DFT results

- Sr6P3F (Cmc21, orthorhombic): r²SCAN+rVV10 magnetic moment per atom 0.2 μB/atom
- MnAl2Sb2(PO4)6 (R-3): r²SCAN+U magnetic moment per atom 0.1 μB/atom
- HfV2Ni9 (P4/mmm, tetragonal): DFT (r2SCAN) magnetic moment per atom 0.0 μB/atom
- double perovskite Ca2MnReO6 (P21/c, monoclinic): r²SCAN+U magnetic moment per atom 0.4 μB/atom
- ZrFeP (P4/nmm, tetragonal): DFT (r2SCAN) magnetic moment per atom 0.0 μB/atom
- vanadium(IV) selenide (C2/m, monoclinic): r²SCAN+rVV10 magnetic moment per atom 0.4 μB/atom
- TlMnTiTe3 (P21/m): r²SCAN+rVV10 magnetic moment per atom 0.0 μB/atom
- MgUCl6 (C2/m, monoclinic): r²SCAN+rVV10 magnetic moment per atom 0.2 μB/atom
- CsFeMo2O8 (P-3, trigonal): r²SCAN+U magnetic moment per atom 0.0 μB/atom
- Cu3OF5 (P-1): DFT (r2SCAN) magnetic moment per atom 0.2 μB/atom
- Ca4U2O9 (P-3c1, trigonal): r²SCAN+U magnetic moment per atom 0.0 μB/atom
- Hf2Ta5Co6 (R-3m, rhombohedral): DFT (r2SCAN) magnetic moment per atom 0.0 μB/atom
- Mn3FeCl8 (C2/m): r²SCAN+U+rVV10 magnetic moment per atom 0.0 μB/atom
- RbPaVO4 (Imma, orthorhombic): r²SCAN+U magnetic moment per atom 0.0 μB/atom
- RhPt3 (Pm-3m): DFT (r2SCAN) magnetic moment per atom 0.5 μB/atom
- SrCuNpS3 (Cmcm, orthorhombic): DFT (r2SCAN) magnetic moment per atom 0.7 μB/atom
- YCo2 (P6/mmm): DFT (r2SCAN) magnetic moment per atom 0.0 μB/atom [experimental value: YCo2 (amorphous): saturation moment per atom = 1.07 μB (per Co atom, extrapolated to 0 K)]
- Ba2Sr6Cu3Co5O24 (P2, monoclinic): r²SCAN+U magnetic moment per atom 0.4 μB/atom
- TlHgCrF6 (P312, trigonal): r²SCAN+U magnetic moment per atom 0.0 μB/atom
- LiEuAsS3 (P21/c, monoclinic): DFT (r2SCAN) magnetic moment per atom 1.2 μB/atom
- Cu2MnTi3S8 (R-3m, rhombohedral): DFT (r2SCAN) magnetic moment per atom 0.3 μB/atom
- MnAl2 (P4/mmm): DFT (r2SCAN) magnetic moment per atom 0.0 μB/atom
- TlCrGe2Br8 (P-3, trigonal): r²SCAN+U+rVV10 magnetic moment per atom 0.2 μB/atom
- CaAgFeF6 (P42nm, tetragonal): r²SCAN+U magnetic moment per atom 0.0 μB/atom
- C12H8CuN2O4 (Cc, monoclinic): r²SCAN+rVV10 magnetic moment per atom 0.0 μB/atom
- ZrNbFe (Amm2, orthorhombic): DFT (r2SCAN) magnetic moment per atom 0.0 μB/atom
- UTaO5 (P2221, orthorhombic): r²SCAN+U magnetic moment per atom 0.0 μB/atom
- Ra4CeMn3O12 (R-3m, rhombohedral): r²SCAN+U magnetic moment per atom 0.0 μB/atom
- Ca4MnF10 (R-3m, rhombohedral): r²SCAN+U magnetic moment per atom 0.0 μB/atom
- UPdSn (P63/mmc, hexagonal): DFT (r2SCAN) magnetic moment per atom 0.0 μB/atom
- Rb3Fe2Cl8 (C2/m): r²SCAN+U+rVV10 magnetic moment per atom 0.0 μB/atom
- LiUSb2S6 (P21/c, monoclinic): r²SCAN+rVV10 magnetic moment per atom 0.0 μB/atom